Simulation summary

Within B3LYP-D4/C-PCM, the wet-etch step in which aqueous F⁻ breaks the Si-H bond on silicon (modeled as the cluster SiH(SiH$_{3}$)$_{2}$-H) (extra explicit waters: 2, etchant: 1 M, mechanism: associative) (remark: this method missed its lab check) is found to have a free energy rise between the two structures that determine the ωB97M-V barrier (25 °C) of 122.1 kJ/mol. a Ge dangling bond with mixed back-bonding (two Si, one Ge) near SiO$_{2}$-covered relaxed Si$_{0.5}$Ge$_{0.5}$(001) (0.9 Å into the Si0.5Ge0.5 from interface 1, total charge 0, reaction: Ge• + HF → Ge-F + H) was studied in RPBE (remark: one path at one site in one model; the released atom ends up bonded, not free; the products have a lower arrangement; not checked against measurements), where its reverse barrier equals 0.83 eV and its reaction energy (negative = exothermic) equals 0.32 eV. A Ni dopant on a Hf site (Ni$_\text{Hf}$) in monoclinic HfO$_{2}$ in P2$_{1}$/c (charge +2, spin 1, about C1 symmetry, nucleus: Hf with 7 O at 2.02 to 2.33 Å, 2.33 Å from the atom with the most spin) was studied in DFT-HSE06 (remark: hardly checked against measurements for such a metal; a lower, rearranged state exists; the isotropic part lacks core polarization), where its isotropic hyperfine coupling constant of ¹⁷⁷Hf equals -13.9 MHz and its axial part (A∥ − A$_{iso}$)/2 of the ¹⁷⁷Hf hyperfine tensor equals 0.48 MHz. Within HSE06+rVV10 on r2SCAN+rVV10 geometries, one In atom on free-standing monolayer 1H-MoSe2 with a vacancy of one Mo and three of its Se neighbours (cut from the upper face) (where it lands from above, in a periodic sheet of 77 atoms) is found to have a highest occupied level relative to vacuum on the atom side of -5.42 eV and an energy of the lowest unoccupied state referenced to the atom-side vacuum level of -4.38 eV. An O atom (bonded to 2 In and 1 Ga; 2.79 Å from the defect) at interstitial H (charge +1; as a hydroxyl; nearest metals Ga at 2.4 Å, Ga at 2.6 Å, Zn at 2.7 Å, Zn at 2.9 Å and In at 3.2 Å) in amorphous InGaZnO4 of low density (4.75 g/cm³) was studied in HSE06 on r2SCAN geometries (remark: such values missed their lab check; a learned potential made the glass), where its ¹⁷O C_Q equals 5.40 MHz. Within ωB97M-V//ωB97X-D3(BJ), the gas-phase dissociative ionization e⁻ + AlH(NMe2) → AlH⁺ + NMe2 + 2 e⁻ (remark: not checked against measurements) is found to have a 0 K thermochemical limit for the reaction of 10.51 eV. Within r2SCAN+rVV10, octafluorocyclobutane adsorbed on bare RuAl(110) (1.00 intact molecules per nm²) is found to have a deformation energy of the surface of 0.00 eV, an adsorbate deformation energy of 0.00 eV, an interaction energy of adsorbate and substrate frozen in their adsorbed geometries of -0.41 eV and a nonlocal dispersion contribution to the adsorption energy of -0.31 eV. Ce-doped HfO$_{2}$ in the polar Pca2₁ phase, 12.5% of cation sites, with the dopants aggregated on neighbouring sites (σ = 0, Hf$_{28}$Ce$_{4}$O$_{64}$ cell, uniform +P → tetragonal → −P switching) was studied in DFT-PBEsol (remark: the same calculation in r2SCAN+rVV10 missed its lab check; real films switch at far lower fields), where its E$_{c}$,int from the path's maximum slope, forward direction equals 13.4 MV/cm and its backward-switching intrinsic E$_{c}$, from the steepest gradient of the energy–polarization path equals 13.4 MV/cm.